First-principles data

Q: What does DFT (PBEsol) give for the band of the torsion of OH bonded to Ge (the lower in wavenumber of 2 such; one mode per cell) at the reacting site after the step O-H* + SiMe3(NMe2) → O-SiMe3* + HNMe2 on Ge(100)-(2×1), with one OH and one H on each dimer, and every OH on the same side of the row (1.3 nm² cell) (remark: the product may have lower forms)?
A: The ω_harm is 488 cm^-1.

Q: What does RPBE at r2SCAN's lattice give for a H_i center in rutile (O2Ti) (charge +1, Cs symmetry, local vibrational mode: the 2nd highest of 2, a bend or wag of H across its bond to O) (remark: the perfect host has unstable modes in r2SCAN)?
A: The harmonic vibrational wavenumber is 1024 cm^-1.

Q: What does r2SCAN+rVV10 give for the band of the O-H stretch of OH bonded to Hf (one mode per cell) at the reacting site before the step O-H* + SiMe3(NMe2) → O-SiMe3* + HNMe2 on (-111) facet of monoclinic HfO2 hydroxylated to 2.3 terminal and 2.3 bridging OH sites per nm² (1.3 nm² cell) (remark: such values missed their lab check in r2SCAN+rVV10)?
A: The ω_harm is 3809 cm^-1, the ν_anh (Morse estimate) is 3623 cm^-1 and the harmonic frequency with H replaced by D is 2772 cm^-1.

Q: What does HSE06 at r2SCAN's lattice give for C on N's site next to interstitial H in beta-Si3N4 (P63/m) (charge 0, Cs symmetry, local vibrational mode: the 2nd highest of 2, a bend or wag of H across its bond to C) (remark: may lie within the host's longitudinal optical band)?
A: The harmonic vibrational wavenumber is 1170 cm^-1.

Q: What does HSE06 at r2SCAN's lattice give for Ga on In's site next to interstitial H in bixbyite In2O3 (Ia-3) (charge +1, C1 symmetry, local vibrational mode: the 3rd highest of 4, a bend or wag of H across its bond to O)?
A: The harmonic vibrational wavenumber is 934 cm^-1.

Q: What does rev-vdW-DF2 give for the band of the scissor of NH2 bonded to Si (one mode per cell) at the reacting site after the step N-H* + Hf(NEtMe)4 → N-Hf(NEtMe)3* + HNEtMe on NH2-functionalized (101) face of α-cristobalite SiO2 (4.9 groups/nm²) (1.6 nm² cell) (remark: such values missed their lab check in r2SCAN+rVV10; one of several forms of this termination; the product may have lower forms)?
A: The ω_harm is 1524 cm^-1.

Task: estimate the rev-vdW-DF2 result for the band of the rock of CH3 bonded to Si (the lower in wavenumber of 2 such; 2 modes per cell) at the reacting site after the step C-H* + SiMe3(NMe2) → C-SiMe3* + HNMe2 on diamond(111), with one H on each top C atom (0.9 nm² cell) (remark: the product may have lower forms).
Answer: ω_harm (intensity-weighted mean) 759 cm^-1

Q: What does DFT (r2SCAN) give for a N_i center in hexagonal GaN (charge +1, Cs symmetry, local vibrational mode: the highest of 2, mainly a stretch of N-N)?
A: The harmonic vibrational wavenumber is 1509 cm^-1, the localised-mode wavenumber in the harmonic approximation for ¹⁵N rather than ¹⁴N on the defect's N site is 1485 cm^-1 and the ω_harm (¹⁴N → ¹⁵N at an N 1.26 Å from the defect N) is 1484 cm^-1.